DFT (PBE) gives tetragonal NdOs2Si2 (I4/mmm) a shear modulus G of 87 GPa and a modulus of elasticity in tension of 219 GPa.
DFT (r2SCAN) predicts that tetragonal Nb2RuB2H (P4/mbm) has a shear modulus G of 163 GPa and a modulus of elasticity in tension of 409 GPa.